First-principles data

formula & symmetry & theory & result \\
\hline
Ir$_2$Ba$_5$O$_{10}$ & C222$_1$ & r2SCAN & mean Bader atomic volume of barium 23.4 Å³; mean Bader atomic volume of iridium 11.0 Å³; mean Bader atomic volume of oxygen 13.8 Å³ \\
TcCl$_4$ & Pbca & r²SCAN+rVV10 & density of states effective mass for electrons 11 m_e; conduction band effective density of states N$_c$ at 300 K 9.6e+20 cm^-3; energy of the next same-spin conduction band above the lowest conduction band 0.00 eV; hole effective mass m$_p$* 41 m_e; hole density-of-states effective mass 12 m_e; N$_v$ at 300 K 1e+21 cm^-3 \\
Sr2ZnO3 & Pnma & r²SCAN shifted to the HSE06 gap & refractive index along the a axis at 589 nm 1.92; index of refraction along b at a wavelength of 589 nm 1.94; n (E ∥ c, λ = 589 nm) 1.91 \\
V$_3$OF$_{11}$ & P1 & r²SCAN+U+rVV10 & mean atoms-in-molecules (AIM) charge on V 2.46 e; mean atoms-in-molecules (AIM) charge on O -0.78 e; mean atoms-in-molecules (AIM) charge on F -0.60 e \\